Computed values

We ran DFT-r2SCAN on Y₂MnFeO₆ (11-3) in P2₁/c and found that its surface energy γ is 1.26 J/m^2.